Computed values

At the HSE06 at r2SCAN's lattice level, B on Si's site next to N on C's site in 3C-SiC (space group F-43m) (3C polytype, charge 0, C3v symmetry) shows an average distance between the defect B atom and 3 neighboring C atoms of 1.659 Å and an average distance between the defect N atom and 3 neighboring Si atoms of 1.804 Å.

At the RPBE at r2SCAN's lattice level, B on C's site next to B on C's site in C (space group Fd-3m) (charge 0, D3d symmetry) shows an average B–C distance over 3 neighbors for the second of the defect's two B atoms of 1.537 Å and an average B–C bond length over 3 bonds to one of the two B atoms in the defect of 1.537 Å.